compound  system  method  remark  intrinsic-atomic-orbital (IAO) charge of N (ground state) [e]
polar-oriented GaN with SiO$_2$ overlayers  N atom (bonded to 1 Si at 1.69 Å and 3 Ga at 1.98 to 2.04 Å; bonded to the added Si; 1.5 Å into the GaN from the interface at the Ga face (0001) of GaN) at a Ga dangling bond (backed by three N) with Si in place of the Ga (charge +2; 1.3 Å into the GaN from the interface at the Ga face (0001) of GaN) in a stack  hybrid DFT (HSE06)  one small model of the interface  -0.94
polar-oriented GaN with Si$_3$N$_4$ overlayers  N atom (bonded to 3 Ga at 1.81 to 1.89 Å; 2.7 Å from the defect's centre; 1.2 Å into the GaN from the interface at the N face (000-1) of GaN) at an N vacancy (charge +3; 3.3 Å into the GaN from the interface at the N face (000-1) of GaN) in a stack  hybrid DFT (HSE06)  one small model of the interface  -0.87